Simulation summary

Q: What does DD-RSH-CAM give for palladium replacing aluminum in YAl3N4 in Cm (an ordered alloy, on the 2a site with 4 N neighbours at a mean 1.95 Å)?
A: The shortest Pd–N bond length, q = +3 is 1.83 Å, the off-centre displacement of the Pd atom at charge +3 is 0.66 Å, the shortest Pd–N bond length, q = +2 is 1.94 Å, the off-centre displacement of the Pd atom at charge +2 is 0.84 Å, the shortest Pd–N bond length, q = 0 is 1.96 Å and the off-centre displacement of the Pd atom at charge 0 is 0.18 Å.

Q: What does r²SCAN give for interstitial Pd in wurtzite InN in P63mc?
A: The shortest Pd–N bond length, q = +1 is 2.00 Å.